DFT results

When GaBN₂ (space group P3m1) is calculated with DFT (PBEsol), the mean atomic volume is 8.6 A^3/atom. We ran DFT (PBEsol) on AgCu₄Pd (space group F4̄3m) and found that its mean atomic volume is 12.9 A^3/atom.